DFT results

## K4Na2Li2Te3Se (Fmm2)
HSE06 results
remark: doubtful: it includes the strain energy of another functional's geometry
K2NaLiTe2–K2NaLiSe2 mixing energy (P-4m2 endmembers as reference): 7.516 meV/atom